DFT results

With hybrid DFT (HSE06), we obtain for Nb2Mo4RuPt (space group Pmmm, #47) (remark: doubtful: it includes the strain energy of another functional's geometry) a formation energy per atom of -0.11 eV atom⁻¹.
Calculations on HfPdCu (space group I4mm, #107) with DFT (LDA) (remark: doubtful: it includes the strain energy of another functional's geometry) yield a formation energy per atom of -0.55 eV atom⁻¹.